First-principles data

According to rVV10, a sheet of NbWS2Te2 (-0.5% biaxial strain in its plane) (remark: doubtful) has a work function φ of 4.87 eV.
At the PBEsol level, a sheet of TiSe2 (titanium(IV) selenide) shows a work function φ of 5.34 eV.
According to PBE, a sheet of NbWSe4 has a work function φ of 5.30 eV.
According to PBEsol, a sheet of Nb2SnMoS8 (+3.2% uniaxial strain along a shortest lattice vector) has a work function φ of 6.01 eV.
According to HSE06, a sheet of BiGaSe2Te (cell parameters taken from BiSbSe2Te) (remark: doubtful) has a work function φ of 6.05 eV.
At the PBEsol level, a sheet of VSnSe4 (+1% in-plane uniaxial strain perpendicular to the shortest lattice vector) shows a work function φ of 5.42 eV.
At the rSCAN level, a sheet of C (carbon) (+3% in-plane biaxial strain) (remark: doubtful) shows a work function φ of 4.58 eV.
At the PBE level, a sheet of SnW2S3Se3 (remark: doubtful) shows a work function φ of 5.61 eV.
According to PBE, a sheet of NbTe2 (niobium(IV) telluride) has a work function φ of 5.00 eV.
According to r2SCAN, a sheet of MoTiSe4 has a work function φ of 5.14 eV.
At the PBE level, a sheet of Bi3Se4 shows a work function φ of 4.52 eV.
According to RPBE, a sheet of ZrSnS2Se2 (-1% in-plane biaxial strain) (remark: doubtful) has a work function φ of 6.07 eV.
According to LDA, a sheet of Sc2Sn2S5 (cell parameters taken from Sc2Ge2S5) has a work function φ of 6.08 eV.
At the r2SCAN level, a sheet of PdTiMoSe6 (remark: doubtful) shows a work function φ of 5.52 eV.
At the LDA level, a sheet of ZrTe2 (zirconium(IV) telluride) shows a work function φ of 5.11 eV.
According to PBEsol, a sheet of ordered HfTe1.5S1.5 (remark: doubtful) has a work function φ of 4.66 eV.